First-principles data

- CoAl (space group P63/mmc), (10-10) surface, 9.3 Å film: DFT (PBEsol) (remark: doubtful: the cells may differ in a second way, such as a distortion that only some of them made, so their differences needn't come from the stated change) mean distance to the nearest neighbour 2.409 Å, distance between the film's outermost nuclei 7.538 Å, shortest distance between two atoms 2.364 Å